DFT results

NiSi(010) (Pnma, b < a and b < c) with 10.6 O atoms per nm² adsorbed on the clean surface, reaction H2O(g) → O(surface) + H2(g), 1.13 nm² supercell by r²SCAN+rVV10 (remark: not checked against measurements; a rebuilt layer, which a real surface needn't reach; the starting surface has a lower form) → average reaction energy from zero to this coverage -1.61 eV
partially Cl-substituted Ge(111):H (one H per top Ge atom, 2.4 H nm⁻² exchanged for Cl), reaction H(surface) + 1/2 Cl2(g) → Cl(surface) + 1/2 H2(g), 1.25 nm² supercell by rev-vdW-DF2//r²SCAN+rVV10 (remark: r2SCAN+rVV10 missed its lab check on metals) → average reaction energy from zero to this coverage -1.62 eV
initially adsorbate-free bixbyite Y2O3(111) with 9.3 O per nm² swapped for S, reaction O(surface) + H2S(g) → S(surface) + H2O(g), 1.94 nm² supercell by RPA@PBEsol//r²SCAN+rVV10 (remark: not checked against measurements; a rebuilt layer, which a real surface needn't reach) → average reaction energy from zero to this coverage 0.24 eV
MgO(111) pre-hydroxylated to 13.1 bridging OH/nm², with 13.1 OH/nm² subsequently displaced by Br, reaction OH(surface) + HBr(g) → Br(surface) + H2O(g), 0.92 nm² supercell by HSE06//r²SCAN+rVV10 (remark: not checked against measurements; a rebuilt layer, which a real surface needn't reach) → average reaction energy from zero to this coverage 0.31 eV, mean energy change of the reaction on going from 9.8 nm⁻² to this coverage 0.31 eV
initially bare 4H-SiC(11-20), after adsorbing 1.9 F per nm², reaction HF(g) → F(surface) + 1/2 H2(g), 1.07 nm² cell by rev-vdW-DF2//r²SCAN+rVV10 (remark: r2SCAN+rVV10 missed its lab check on metals) → average reaction energy from zero to this coverage -1.69 eV
Rh(111) surface carrying 12.1 adsorbed bromine atoms per nm², with no termination before adsorption, reaction 1/2 Br2(g) → Br(surface), 0.75 nm² supercell by r²SCAN+rVV10 (remark: this method missed its lab check; a rebuilt layer, which a real surface needn't reach; r2SCAN+rVV10's magnetism here may be an artefact) → average reaction energy from zero to this coverage -1.42 eV, mean energy change of the reaction on going from 8.0 nm⁻² to this coverage -0.56 eV
NH2/NH-terminated β-Si3N4(10-10) (4.5/4.5 per nm²) after swapping 0.8 NH2 per nm² for Br, reaction NH2(surface) + 1/2 Br2(g) → Br(surface) + 1/2 N2(g) + H2(g), 1.32 nm² supercell by RPBE//r²SCAN+rVV10 (remark: not checked against measurements) → average reaction energy from zero to this coverage 0.13 eV
Ag(100) surface carrying 6.0 adsorbed oxygen atoms per nm², with no termination before adsorption, reaction 1/2 O2(g) → O(surface), 1.33 nm² supercell by RPBE//r²SCAN+rVV10 (remark: r2SCAN+rVV10 missed its lab check) → average reaction energy from zero to this coverage -0.15 eV, mean energy change of the reaction on going from 3.0 nm⁻² to this coverage 0.04 eV
rearranged form of fluorinated α-Al2O3(1-102), with terminal F and bridging F, after replacing 2.5 O per nm² by 2 F each, reaction O(surface) + 2 HF(g) → 2 F(surface) + H2O(g), 1.22 nm² supercell by RPA@PBEsol//r²SCAN+rVV10 (remark: not checked against measurements; a rebuilt layer, which a real surface needn't reach) → average reaction energy from zero to this coverage -1.67 eV
Pd(111) surface carrying 7.6 adsorbed chlorine atoms per nm², with no termination before adsorption, reaction 1/2 Cl2(g) → Cl(surface), 0.79 nm² supercell by rev-vdW-DF2//r²SCAN+rVV10 (remark: r2SCAN+rVV10 missed its lab check; its electronic state is in doubt; r2SCAN+rVV10's magnetism here may be an artefact) → average reaction energy from zero to this coverage -1.46 eV, mean energy change of the reaction on going from 5.1 nm⁻² to this coverage -0.82 eV
ZrN (100) surface, bare before adsorption, with 4.8 × 10¹⁴ Cl atoms/cm² adsorbed, reaction 1/2 Cl2(g) → Cl(surface), 0.84 nm² supercell by r²SCAN+rVV10 (remark: not checked against measurements) → average reaction energy from zero to this coverage -3.30 eV, mean energy change of the reaction on going from 2.4 nm⁻² to this coverage -3.16 eV
InP (110) surface, bare before adsorption, with 8.2 × 10¹⁴ Br atoms/cm² adsorbed, reaction 1/2 Br2(g) → Br(surface), 1.47 nm² supercell by RPA@PBEsol//r²SCAN+rVV10 (remark: r2SCAN+rVV10 missed its lab check on metals; a rebuilt layer, which a real surface needn't reach) → average reaction energy from zero to this coverage -1.37 eV
GaAs (110) surface, bare before adsorption, with 13.3 × 10¹⁴ Cl atoms/cm² adsorbed, reaction 1/2 Cl2(g) → Cl(surface), 1.35 nm² supercell by HSE06//r²SCAN+rVV10 (remark: r2SCAN+rVV10 missed its lab check on metals; a rebuilt layer, which a real surface needn't reach) → average reaction energy from zero to this coverage -1.44 eV, mean energy change of the reaction on going from 11.8 nm⁻² to this coverage -1.25 eV
GaN (10-10) surface, bare before adsorption, with 2.0 × 10¹⁴ Cl atoms/cm² adsorbed, reaction 1/2 Cl2(g) → Cl(surface), 0.99 nm² supercell by HSE06//r²SCAN+rVV10 (remark: not checked against measurements) → average reaction energy from zero to this coverage -1.44 eV
H-adsorbed rutile SnO2(110), 6.2 H nm⁻², from the bare surface, reaction 1/2 H2(g) → H(surface), 1.29 nm² supercell by HSE06//r²SCAN+rVV10 (remark: not checked against measurements; a rebuilt layer, which a real surface needn't reach; electrons probably enter the slab's conduction band, so it's sensitive to the cell and method; sensitive to the slab's thickness) → average reaction energy from zero to this coverage -0.71 eV, mean energy change of the reaction on going from 4.7 nm⁻² to this coverage -0.34 eV
Ta(110) surface carrying 26.1 adsorbed oxygen atoms per nm², with no termination before adsorption, reaction H2O(g) → O(surface) + H2(g), 0.92 nm² supercell by r²SCAN+rVV10 (remark: this method missed its lab check; a rebuilt layer, which a real surface needn't reach) → average reaction energy from zero to this coverage -2.14 eV
AlN(10-10), with one OH on each top Al and one H on each top N, after replacing 4.3 OH per nm² by Br, reaction OH(surface) + 1/2 Br2(g) → Br(surface) + 1/2 O2(g) + 1/2 H2(g), 0.93 nm² cell by rev-vdW-DF2//r²SCAN+rVV10 (remark: not checked against measurements; the starting surface has a lower form) → average reaction energy from zero to this coverage 2.00 eV
initially bare Si(111), with adatoms and rest atoms (2×2), after adsorbing 2.0 HCl per nm², reaction HCl(g) → HCl(surface, split or whole), 1.53 nm² cell by r²SCAN+rVV10 (remark: this method missed its lab check on metals; a rebuilt layer, which a real surface needn't reach) → average reaction energy from zero to this coverage -2.92 eV, mean energy change of the reaction on going from 0.7 nm⁻² to this coverage -2.85 eV
initially bare Ru(10-10), after adsorbing 1.1 S per nm², reaction 1/2 S2(g) → S(surface), 0.92 nm² cell by r²SCAN+rVV10 (remark: this method missed its lab check; r2SCAN+rVV10's magnetism here may be an artefact) → average reaction energy from zero to this coverage -3.77 eV
initially bare anatase TiO2(001), after replacing 7.0 O per nm² by 2 Br each, reaction O(surface) + Br2(g) → 2 Br(surface) + 1/2 O2(g), 1.28 nm² cell by r²SCAN+rVV10 (remark: not checked against measurements; a rebuilt layer, which a real surface needn't reach; the starting surface has a lower form) → average reaction energy from zero to this coverage 0.50 eV
W(110) surface carrying 3.5 adsorbed iodine atoms per nm², with no termination before adsorption, reaction I(g) → I(surface), 0.85 nm² supercell by RPBE//r²SCAN+rVV10 (remark: r2SCAN+rVV10 missed its lab check) → average reaction energy from zero to this coverage -2.92 eV
Al(100) surface carrying 0.8 adsorbed iodine atoms per nm², with no termination before adsorption, reaction 1/2 I2(g) → I(surface), 1.27 nm² supercell by r²SCAN+rVV10 (remark: this method missed its lab check) → average reaction energy from zero to this coverage -1.43 eV
rearranged form of bare β-Ga2O3(010), after adsorbing 20.4 H per nm², reaction 1/2 H2(g) → H(surface), 1.37 nm² cell by r²SCAN+rVV10 (remark: not checked against measurements; a rebuilt layer, which a real surface needn't reach) → mean energy change of the reaction on going from 14.6 nm⁻² to this coverage 0.18 eV
initially bare α-MoO3(010), after replacing 1.5 O per nm² by 2 Cl each, reaction O(surface) + 2 HCl(g) → 2 Cl(surface) + H2O(g), 1.29 nm² cell by rev-vdW-DF2//r²SCAN+rVV10 (remark: not checked against measurements; a rebuilt layer, which a real surface needn't reach; the slab may be too thin) → average reaction energy from zero to this coverage 0.32 eV, mean energy change of the reaction on going from 0.8 nm⁻² to this coverage 0.05 eV